When O in hcp Ru at the symmetric tilt grain boundary with boundary plane (10$\bar{1}$2) and rotation axis [1$\bar{2}$10] (0.69 nm² per solute atom) is calculated with r2SCAN (remark: not checked against measurements), the surface segregation energy from an interstitial site in bulk Ru, solute at its most stable site on either fracture surface (negative if bound) is -4.50 eV. We ran r2SCAN on N-segregated Ru(0001)/α-quartz SiO$_2$(0001) coincidence interface, O-terminated (Γ = 1/0.82 atoms/nm², 13:4 interface supercell, twisted by 13.9°, SiO$_2$ lattice strained -0.9% and -0.9%) (remark: not checked against measurements; an idealized interface, with no sites tried inside the SiO2; the fracture surfaces are metastable; the bare oxygen-rich face may have a lower form) and found that its free-surface segregation energy (interstitial, bulk Ru reference, solute on the Ru fracture face, negative = binding) is -3.13 eV. When oxygen segregated at the Ru(0001)∥N-terminated WC-type TaN(0001) coincidence interface (Γ = 1/1.01 atoms/nm², 16:13 interface supercell, twisted by 13.9°, TaN lattice strained 2.2% and 2.2%) is calculated with r2SCAN (remark: not checked against measurements; an idealized interface, with no sites tried inside the TaN; the fracture surfaces are metastable), the surface segregation energy of an interstitial solute from bulk Ru onto the TaN fracture surface (< 0 when bound) is -4.84 eV.